Q: What does DD-PBE0 on HSE06 geometries give for F on O's site next to Ti on Hf's site in HfZrO4 (Pc) (polar orthorhombic phase, Hf and Zr in alternate (001) planes, charge 0, spin 1/2, on the O site with 2 Hf and 1 Zr at a mean 2.11 Å, about C1 symmetry, nucleus: O with 1 Ti at 2.10 Å, 1 Hf at 2.11 Å and 2 Zr at 2.14 to 2.24 Å, 2.1 Å from the atom with the most spin)?
A: The ¹⁷O hyperfine coupling (Axx + Ayy + Azz)/3 is 1.63 MHz, the A_dip(¹⁷O) (A∥ = A_iso + 2A_dip) is -3.10 MHz, the ¹⁷O NQCC is -0.65 MHz and the atomic spin population (Voronoi partitioning) is 0.021 electrons.

Task: estimate the r²SCAN result for an O atom (of a hydroxyl; neighbours Ga at 1.93 Å (which has 5 O), Ga at 2.11 Å (6 O), In at 2.62 Å (6 O); H at 0.982 Å; 0.98 Å from the defect) at interstitial H (charge +1; as a hydroxyl; nearest metals Ga at 2.4 Å, In at 2.6 Å, Ga at 2.6 Å, In at 2.9 Å and In at 2.9 Å) in amorphous In-Ga-Zn-O (In:Ga:Zn = 3:1:1) (remark: not checked against measurements; a learned potential made the glass; without the cell's charged background, about 0.2 eV higher per unit of positive charge; with the core hole its sign may differ).
Answer: initial-state ΔBE(O 1s) vs. the O mean in the defect-free film 0.40 eV and initial-state O 1s core-level binding energy shift relative to the same atom in the defect-free structure 1.18 eV

Q: What does HSE06 on r2SCAN geometries give for an In atom (bonded to 6 O; to 5 O without the defect; 2.86 Å from the defect) at interstitial H (charge -1; as a hydroxyl; nearest metals In at 2.5 Å, In at 2.5 Å, In at 2.6 Å, In at 2.9 Å and In at 2.9 Å) in amorphous InZnO_x (In/Zn = 5/1) (remark: such values missed their lab check, which had only other elements; a learned potential made the glass; the structure isn't a minimum in HSE06; it may ionize in a larger cell; metals trap two of the electrons, and in HSE06 such forms are almost never as stable as charge +1; includes a lasting rearrangement of the glass)?
A: The indium-115 quadrupolar coupling C_Q is -179 MHz.

Task: estimate the DD-r2SCAN result for a complex of Ta incorporated on the Hf sublattice and N incorporated on the O sublattice in monoclinic hafnium oxide (P2_1/c) (3-coordinate O site, mean O–Hf bond length 2.08 Å, spin-only moments 0 μB (charge +2) and 1 μB (charge +1)) (remark: one charge is never the lowest (negative U); a lower electronic state was found; the carrier changes its orbital on the way; one vibration describes it poorly; such barriers missed their lab check, and real ones can be far lower).
Answer: Marcus activation energy for electron capture by the defect in charge state +2 0.27 eV

Task: estimate the HSE06 result for a complex of a N vacancy and Si incorporated on the B sublattice in h-boron nitride (q=-1, S=1/2, approx. C2, expt. lattice).
Answer: total boron spin population 0.45 electrons, total nitrogen spin population 0.18 electrons and total silicon spin population 0.38 electrons

Task: estimate the r2SCAN on HSE06 geometries result for Bi incorporated on the Sn sublattice in cassiterite (tin dioxide) (charge 0, spin 1/2, about D2h symmetry, nucleus: Bi with 6 O at 2.16 to 2.18 Å, part of the defect and with the most spin).
Answer: atomic spin population (Voronoi partitioning) 0.203 electrons

Task: estimate the r2SCAN on HSE06 geometries result for a complex of substitutional Be and substitutional Be in carbon (C) (Fd-3m) (charge +1, spin 1/2, about Cs symmetry, nucleus: Be with 6 C at 1.60 to 1.97 Å and 1 Be at 1.84 Å, part of the defect, 3.22 Å from the atom with the most spin).
Answer: ⁹Be Fermi contact parameter 0.69 MHz, ⁹Be anisotropic hyperfine parameter b (A∥ = a + 2b) -1.02 MHz, ⁹Be nuclear quadrupolar coupling constant CQ 1.70 MHz and atomic spin population (Voronoi partitioning) 0.020 electrons

Q: What does r²SCAN give for a Zn atom (bonded to 3 O; to 4 O without the defect; 2.93 Å from the defect) at an O vacancy (charge +2; the missing O was bonded to 1 Ga and 2 Zn; nearest metals Ga at 2.3 Å, Zn at 2.4 Å, Zn at 2.9 Å, Ga at 2.9 Å and Ga at 3.1 Å) in amorphous GaZnO_x (Ga/Zn = 1/1) (remark: such values missed their lab check; a learned potential made the glass)?
A: The ⁶⁷Zn NQCC (C_Q) is 49.3 MHz and the quadrupolar asymmetry is 0.64.